Simulation summary

At the PBEsol level, TaWGe (tantalum tungsten germanide) (P4/nmm) (in the TaVGe lattice) shows a resistivity times mean free path, ρλ (along c) of 20.55 10⁻¹⁶ Ω m².

According to PET-MAD-S 1.6 (machine-learned potential), V₄AgCuC₂ (vanadium silver copper carbide) (P-6m2) has a formation energy of -0.29 eV per atom.